Computed values

r2SCAN-L gives a neutral Ru vacancy in LaRu2GeP (I4mm) (25-atom cell) a density of states within about 0.4 eV of the Fermi level of 0.488 states/eV per atom.
HSE12s predicts that a neutral Ca self-interstitial in Ca<sub>2</sub>Mg<sub>5</sub>Y (I4/mmm) (32 atoms per supercell) has a density of states within about 0.4 eV of the Fermi level of 0.573 states/eV per atom.